Co2La6N(010) surface (C2/m), t_film = 7.7 Å | WC | work function φ 1.42 eV
Nb5Al (Cmmm), (010) surface, 6.8 Å film | HSEsol | work function φ 4.96 eV
MoNbS2Se2 (C2/m), ultrathin sheet, 1 ML | rVV10 (remark: doubtful) | work function φ 5.76 eV
TaNbGe4 (C2/m), (110) surface, 9.4 Å film | TM | work function φ 4.75 eV
Cu2La, (110) surface slab, thickness ≈ 13 Å, Au substituted for the outermost Cu | vdW-DF-cx | work function φ 2.98 eV
AlAg2(101) surface (P4/nmm), t_film = 11.1 Å | r²SCAN+rVV10 | work function φ 4.27 eV
Ga2LaSr(010) surface (P2_1/m), t_film = 8.7 Å | HSE12s | work function φ 2.78 eV
AlSc4Mg3(110) surface (P4/mmm), t_film = 7.4 Å | DFT (r2SCAN) | work function φ 3.91 eV